{"compound": "ZrIrSn", "space_group": "P-62m, no. 189", "system": "DFT-r2SCAN optimised crystal structure", "method": "PBEsol + Boltzmann transport with a constant mean free path", "remark": "the same calculation in r2SCAN missed its lab check; so anisotropic that a polycrystal's value can lie far from the mean; numerically unsure, as it hardly conducts in one direction", "ordinary Hall coefficient R_0 at 295 K in a weak field parallel to a (negative for electron-like carriers) [×10⁻¹⁰ m³/C]": 14.4, "ordinary part of the weak-field Hall coefficient at 295 K for H//c (R_H < 0 if electron-like) [×10⁻¹⁰ m³/C]": 111, "directionally averaged low-field Hall coefficient R_0 at T = 295 K [×10⁻¹⁰ m³/C]": 46.7}
{"compound": "Nb4B3C2", "space_group": "Cmcm, no. 63", "system": "relaxed using the r2SCAN functional, c the shortest axis and b the longest", "method": "LAK + Boltzmann transport with a constant mean free path", "remark": "the same calculation in r2SCAN missed its lab check; so anisotropic that a polycrystal's value can lie far from the mean", "ordinary Hall coefficient R_0 at 295 K in a weak field parallel to a (negative for electron-like carriers) [×10⁻¹⁰ m³/C]": -5.23, "ordinary Hall coefficient R_0 at 295 K in a weak field parallel to b (negative for electron-like carriers) [×10⁻¹⁰ m³/C]": -5.74, "ordinary part of the weak-field Hall coefficient at 295 K for H//c (R_H < 0 if electron-like) [×10⁻¹⁰ m³/C]": -4.99, "directionally averaged low-field Hall coefficient R_0 at T = 295 K [×10⁻¹⁰ m³/C]": -5.32}
{"compound": "Ca2Pd2In", "space_group": "C2/c, no. 15", "system": "relaxed using the r2SCAN functional, b the shortest axis and a the longest", "method": "LAK + Boltzmann transport with a constant mean free path", "remark": "the same calculation in r2SCAN missed its lab check; the mean Hall coefficient's sign depends on the scattering that is assumed", "directionally averaged low-field Hall coefficient R_0 at T = 295 K [×10⁻¹⁰ m³/C]": 1.09}
{"compound": "YNb6Sn6", "space_group": "P6/mmm, no. 191", "system": "DFT-r2SCAN optimised crystal structure", "method": "r²SCAN with spin–orbit coupling + Boltzmann transport with a constant relaxation time", "remark": "the same calculation in r2SCAN missed its lab check on Hall coefficients for a constant mean free path", "ordinary Hall coefficient R_0 at 295 K in a weak field parallel to a (negative for electron-like carriers) [×10⁻¹⁰ m³/C]": -3.94, "ordinary part of the weak-field Hall coefficient at 295 K for H//c (R_H < 0 if electron-like) [×10⁻¹⁰ m³/C]": 6.39, "directionally averaged low-field Hall coefficient R_0 at T = 295 K [×10⁻¹⁰ m³/C]": -0.496}
{"compound": "Ir2Al9", "space_group": "P21/c, no. 14", "system": "r²SCAN geometry, a < b < c setting", "method": "PBEsol + Boltzmann transport with a constant relaxation time", "remark": "the same calculation in r2SCAN missed its lab check on Hall coefficients for a constant mean free path; a component's sign depends on the scattering that is assumed", "directionally averaged low-field Hall coefficient R_0 at T = 295 K [×10⁻¹⁰ m³/C]": 1.18}
{"compound": "LiMg2Ga", "space_group": "Fm-3m, no. 225", "system": "DFT-r2SCAN optimised crystal structure", "method": "LAK + Boltzmann transport with a constant mean free path", "remark": "the same calculation in r2SCAN missed its lab check", "weak-field ordinary Hall coefficient at 295 K [×10⁻¹⁰ m³/C]": -0.325}
{"compound": "Ru", "system": "DFT-r2SCAN optimised crystal structure", "method": "r²SCAN with spin–orbit coupling + Boltzmann transport with a constant mean free path", "remark": "the same calculation in r2SCAN missed its lab check", "ordinary Hall coefficient R_0 at 295 K in a weak field parallel to a (negative for electron-like carriers) [×10⁻¹⁰ m³/C]": 0.350, "ordinary part of the weak-field Hall coefficient at 295 K for H//c (R_H < 0 if electron-like) [×10⁻¹⁰ m³/C]": 0.056, "directionally averaged low-field Hall coefficient R_0 at T = 295 K [×10⁻¹⁰ m³/C]": 0.252}
{"compound": "YAg2", "space_group": "I4/mmm, no. 139", "system": "DFT-r2SCAN optimised crystal structure", "method": "LAK + Boltzmann transport with a constant relaxation time", "remark": "the same calculation in r2SCAN missed its lab check on Hall coefficients for a constant mean free path", "ordinary Hall coefficient R_0 at 295 K in a weak field parallel to a (negative for electron-like carriers) [×10⁻¹⁰ m³/C]": -3.27, "ordinary part of the weak-field Hall coefficient at 295 K for H//c (R_H < 0 if electron-like) [×10⁻¹⁰ m³/C]": 1.26, "directionally averaged low-field Hall coefficient R_0 at T = 295 K [×10⁻¹⁰ m³/C]": -1.76}
{"compound": "body-centered cubic Mg", "system": "DFT-r2SCAN optimised crystal structure", "method": "LAK + Boltzmann transport with a constant relaxation time", "remark": "the same calculation in r2SCAN missed its lab check on Hall coefficients for a constant mean free path; the lattice has imaginary phonons at 295 K in one or more functionals", "weak-field ordinary Hall coefficient at 295 K [×10⁻¹⁰ m³/C]": -0.318}
{"compound": "LaCu2Sn2", "space_group": "P4/nmm, no. 129", "system": "DFT-r2SCAN optimised crystal structure", "method": "r²SCAN with spin–orbit coupling + Boltzmann transport with a constant mean free path", "remark": "the same calculation in r2SCAN missed its lab check", "ordinary Hall coefficient R_0 at 295 K in a weak field parallel to a (negative for electron-like carriers) [×10⁻¹⁰ m³/C]": 4.27, "ordinary part of the weak-field Hall coefficient at 295 K for H//c (R_H < 0 if electron-like) [×10⁻¹⁰ m³/C]": 4.04, "directionally averaged low-field Hall coefficient R_0 at T = 295 K [×10⁻¹⁰ m³/C]": 4.20}
{"compound": "monoclinic NbTe2", "system": "relaxed using the r2SCAN functional, b the shortest axis and a the longest", "method": "HSE06 + Boltzmann transport with a constant mean free path", "remark": "the same calculation in r2SCAN missed its lab check; without dispersion, so weakly bound layers or chains may lie too far apart; so anisotropic that a polycrystal's value can lie far from the mean", "directionally averaged low-field Hall coefficient R_0 at T = 295 K [×10⁻¹⁰ m³/C]": 1.21}
{"compound": "Chevrel-phase YMo6Se8", "system": "DFT-r2SCAN optimised crystal structure", "method": "HSE06 + Boltzmann transport with a constant mean free path", "remark": "the same calculation in r2SCAN missed its lab check; the mean Hall coefficient's sign depends on the scattering that is assumed; so anisotropic that a polycrystal's value can lie far from the mean", "ordinary Hall coefficient R_0 at 295 K in a weak field parallel to a (negative for electron-like carriers) [×10⁻¹⁰ m³/C]": 9.86, "ordinary part of the weak-field Hall coefficient at 295 K for H//c (R_H < 0 if electron-like) [×10⁻¹⁰ m³/C]": -31.6, "directionally averaged low-field Hall coefficient R_0 at T = 295 K [×10⁻¹⁰ m³/C]": -3.94}